formula, symmetry, case, method, remark, energy per atom referenced to the Pmm2 atomic arrangement [meV/atom]
tetragonal Pb2HfSnO6, I4mm, -, r²SCAN, doubtful: it includes the strain energy of another functional's geometry, -10.25
orthorhombic ordered InP0.25As0.5Sb0.25, Aem2, -, r²SCAN, doubtful: it includes the strain energy of another functional's geometry, 4.196
orthorhombic ordered Sc0.5In0.25Ga0.25N, Fmmm, -, LDA (VWN), doubtful: it includes the strain energy of another functional's geometry, 6.096
orthorhombic PdPtS2, Pmmm, "Pmmm site ordering, fraction of unlike pairs = 33%", MACE-MPA-0 (machine-learned potential), -, 4.971
tetragonal ordered In0.5Ga0.5P0.5Sb0.5, I-4m2, -, PBEsol+D3, -, 6.334
triclinic ordered In0.25Ga0.25Al0.5N, P1, -, r²SCAN, -, 0.646
orthorhombic ordered WS1.5Se0.5, Pmc2_1, -, DFT-LDA, doubtful: it includes the strain energy of another functional's geometry, -2.161
TlGaPAs, I-4m2, -, r²SCAN+D3(BJ), doubtful: it includes the strain energy of another functional's geometry, 1.187
tetragonal ordered BaHf0.5Ti0.5O3, P4/mmm, -, GGA-PBE, doubtful: it includes the strain energy of another functional's geometry, 6.808
InGaAl2P3As, Amm2, Amm2 order with 100% unlike pairs, GGA-PBE, -, -0.123
In4PAs3, Amm2, -, optB88-vdW, doubtful: it includes the strain energy of another functional's geometry, 1.694
orthorhombic ordered PbS0.25Se0.25Te0.5, Fmmm, -, r²SCAN+rVV10, doubtful: it includes the strain energy of another functional's geometry, -2.177